Calculated properties

free-standing (001) slab of polar orthorhombic (Pca21) ZrO2 with 7 cation layers, polar axis c, bare, faces named by its polarization as cut
functional: one-shot HSE06 on r2SCAN+rVV10 orbitals and geometries
remark: not checked against measurements
energy of the uncleaved crystal above the bulk monoclinic phase (space group P21/c): 62.4 meV per cation